First-principles data

## (100)-oriented Hf5CN4 surface in No. 12, 4.6 Å film
HSE06 hybrid DFT results
remark: doubtful
electronic density of states near the Fermi level (within about 0.2 eV): 0.197 states/eV per atom

## LaCoGeN in No. 129
r2SCAN meta-GGA results
atomic volume: 15.9 Å^3/atom

## TaW3Se6Te2 in P-6m2, neutral W vacancy (next to 6 Se), 36-atom cell
r2SCAN+rVV10 results
mean outward relaxation of the nearest neighbours around the defect: 0.074 Å
maximum host-atom displacement: 0.102 Å

## ScSiTe3 in P-31m, sheet, 1 layer
rev-vdW-DF2 results
theoretical energy gap: 0.56 eV

## (11-20)-oriented Cu4GaTe5 surface in No. 160, 8.3 Å film
r2SCAN meta-GGA results
E_vac − E_F: 5.12 eV

## Ca2Pt3PdAl4 in No. 115
HSE12 results
electronic density of states near the Fermi level (within about 0.4 eV): 0.363 states/eV per atom

## LaCu5 in F-43m, neutral H interstitial, 24-atom cell, La-rich
r2SCAN+SOC results
remark: doubtful: it includes the strain energy of another functional's geometry
formation energy E_f: -0.09 eV

## BaCu2O2 in No. 141, bromine-on-oxygen substitution (BrO), 1 in 12
LDA+U results
remark: doubtful: the moment doesn't fit the electron count, so bands are partly filled on this k-mesh
cell spin magnetic moment: 0.744 μB
maximum local spin moment: 0.134 μB

## PtCu3Al3 in No. 160, neutral missing aluminum atom (VAl) (next to 6 Al and 6 Cu), 28-atom cell, from the pure elements
DFT (PBEsol) results
formation energy E_f: 1.51 eV

## Ag3CdHg2P3S12 in No. 5
DFT (PBEsol) results
enthalpy of mixing ΔH_mix from the I-4 end members AgHgPS4 and AgCdPS4: -0.070 meV/atom

## LaCo4B4 in No. 86, lutetium-on-lanthanum substitution (LuLa), 1 in 4
r2SCAN meta-GGA results
energy of substitution: -0.68 eV

## (11-20)-oriented InAl2P2Sb surface in No. 156, 6.1 Å film
r2SCAN+SOC results
E_vac − E_VBM: 5.17 eV

## MgRh2BiO6 in R3
mBEEF results
electronic density of states near the Fermi level (within about 0.4 eV): 0.266 states/eV per atom

## Nb10C7 in No. 12
r2SCAN meta-GGA results
remark: doubtful: it includes the strain energy of another functional's geometry
ΔE_f: -0.67 eV per atom

## (11-20)-oriented Mg2PbS3 surface in No. 164, 9.5 Å film
DFT (PBEsol) results
conduction band minimum below the vacuum level: 3.71 eV

## La3ScAs4Te4 in No. 6
vdW-DF3-opt2 results
remark: doubtful: it includes the strain energy of another functional's geometry
enthalpy of mixing ΔH_mix from the Pnma end members ScAsTe and LaAsTe: 20.13 meV/atom

## YScCu in No. 107
r2SCAN meta-GGA results
electronic density of states near the Fermi level (within about 0.2 eV): 1.094 states/eV per atom
mean Fermi speed: 2.126 10⁵ m/s

## Cu3AsS4 in No. 215, nitrogen-on-sulfur substitution (NS), 1 in 16
DFT-LDA results
remark: doubtful: it includes the strain energy of another functional's geometry
energy of substitution: 1.41 eV

## (100)-oriented Ti3GaC surface in No. 127, 11.6 Å film
HISS results
theoretical energy gap: 0.00 eV

## (010)-oriented ScZr2In3 surface in No. 65, 13.3 Å film
optB88-vdW results
E_vac − E_F: 4.14 eV

## YSc2GaO in Cmcm
DFT-LDA results
electronic density of states near the Fermi level (within about 0.4 eV): 0.777 states/eV per atom

## Y2ScInN4 in No. 65, neutral missing indium atom (VIn), 32-atom cell, from the pure elements
r2SCAN meta-GGA results
formation energy E_f: 4.66 eV

## Cs2Ga2As2O in C2/m, (110) surface, 7.6 Å film
DFT (PBEsol) results
theoretical energy gap: 1.28 eV

## Li2SrAsH in Cmcm
DFT (PBEsol) results
hole effective mass (harmonic mean over directions): 0.359 m₀
Hill shear modulus: 30.46 GPa
Young's modulus (Voigt–Reuss–Hill average): 72.78 GPa
ν (Hill average): 0.195
aggregate compressional wave velocity V_P: 4.781 km/s
polycrystalline shear wave velocity: 2.944 km/s